Calculated properties

Q: What does DFT-LDA give for the (100) surface plane of NbW intermetallic [P4/nmm, No. 129] (d_slab = 11.3 Å) (remark: doubtful: it includes the strain energy of another functional's geometry)?
A: The surface energy is 3.05 J/m^2.

Q: What does SevenNet-0 (machine-learned potential) give for the (100) surface plane of AuAg2 intermetallic [Immm, No. 71] (d_slab = 7.1 Å)?
A: The surface energy is 0.86 J/m^2.

Q: What does r²SCAN give for the (010) surface plane of RuRhPtAl3 intermetallic [Amm2, No. 38] (d_slab = 6.2 Å)?
A: The surface energy is 2.17 J/m^2.

Task: estimate the PET-OMat-S (machine-learned potential) result for the Al2PSb (010) surface [Pmc21, No. 26] (d_slab = 14.2 Å).
Answer: surface energy 0.54 J/m^2

Task: estimate the r²SCAN result for the (110) surface plane of YAuAgIn intermetallic [F-43m, No. 216] (d_slab = 7.3 Å).
Answer: surface energy 1.05 J/m^2

Task: estimate the GGA-PBEsol result for the (10-10) surface plane of UHg2 intermetallic [P6/mmm, No. 191] (d_slab = 17.6 Å).
Answer: surface energy 1.17 J/m^2

Q: What does HSE give for the (100) surface plane of dicalcium cuprate (Ca2CuO3) [Immm, No. 71] (d_slab = 9.7 Å) (remark: doubtful: it includes the strain energy of another functional's geometry)?
A: The surface energy is 1.46 J/m^2.

Task: estimate the GGA-PBEsol result for the (100) surface plane of KNa2VSe4 (potassium sodium vanadium selenide) [I-42m, No. 121] (d_slab = 3.7 Å).
Answer: surface energy 0.25 J/m^2

Task: estimate the HSE result for the (11-20) surface plane of BaCaAs2 (barium calcium arsenide) [P-6m2, No. 187] (d_slab = 14.2 Å) (remark: doubtful: it includes the strain energy of another functional's geometry).
Answer: surface energy 0.77 J/m^2

Task: estimate the HSE result for the (100) surface plane of Ta2WTiC4 (tantalum tungsten titanium carbide) [I-4m2, No. 119] (d_slab = 8.8 Å) (remark: doubtful: it includes the strain energy of another functional's geometry).
Answer: surface energy 1.61 J/m^2

Q: What does r2SCAN+SOC give for the (100) surface plane of Lu2TlF7 (lutetium thallium fluoride) [Cmmm, No. 65] (d_slab = 13.7 Å) (remark: doubtful: it includes the strain energy of another functional's geometry)?
A: The surface energy is 0.51 J/m^2.

Task: estimate the MS-B86bl result for the (010) surface of Pd2PtGe2 [Cmc21] (13.6 Å film) (remark: doubtful: it includes the strain energy of another functional's geometry).
Answer: surface energy 1.02 J/m^2

Q: What does HSE give for the (11-20) surface of ZnReF6 [R-3] (7.8 Å film)?
A: The surface energy is 0.67 J/m^2.

Q: What does GGA-PBEsol give for the (110) surface plane of Co6Ni3Cu intermetallic [Amm2, No. 38] (d_slab = 7.6 Å)?
A: The surface energy is 2.81 J/m^2.

Q: What does r²SCAN give for the double perovskite RhLa2MgO6 (010) surface (d_slab = 8.4 Å)?
A: The surface energy is 1.43 J/m^2.

Task: estimate the r²SCAN result for the (100) surface plane of Hf2IrSi2 (hafnium iridium silicide) [Immm, No. 71] (d_slab = 3.8 Å).
Answer: surface energy 2.57 J/m^2